{"formula": "second TS of aqueous Sn–O bond scission by the HF/H3O⁺ pair in SnF3-OSn(OH)3 (a molecular model of SnO2)", "case": "3 further explicit waters, etchant at 1 mol/L, its parts already together, a path on which the metal first binds the new group; at this point: Sn-O breaks", "xc": "B3LYP-D4/C-PCM", "r(Sn–O_leaving) [Å]": 2.943, "imag. freq. (abs. value) [1/cm]": 94}